{"formula": "N₃O₆TlZn", "sg": "R3", "xc": "mTASK", "calculated band gap [eV]": 3.41}
{"formula": "Cu₃S₂Se", "sg": "P-4m2", "xc": "HSE06", "calculated band gap [eV]": 0.00}
{"formula": "In₂Pd", "sg": "I4/mcm", "xc": "HSE06", "lowest optical phonon at the zone centre (negative if imaginary) [cm⁻¹]": 77.41}
{"formula": "Au₅Cr", "sg": "Cmmm", "case": "uniaxial [010] strain of -2.4%", "xc": "PET-OMat-S (machine-learned potential)", "volume [Å³ per atom]": 17.4}
{"formula": "ZrPtPb", "sg": "F-43m", "xc": "PBEsol", "volume [Å³ per atom]": 22.1}
{"formula": "Ru6In5Sn", "sg": "Cmmm", "case": "+1% biaxial strain in the (001) plane", "xc": "r2SCAN", "volume [Å³ per atom]": 16.6}
{"formula": "CaF₆Te", "sg": "Immm", "case": "constrained to the SrTeF₆ lattice", "xc": "HSE12", "calculated band gap [eV]": 6.05}
{"formula": "Bi₂MgSn", "sg": "I-42d", "xc": "PBEsol", "volume [Å³ per atom]": 37.3}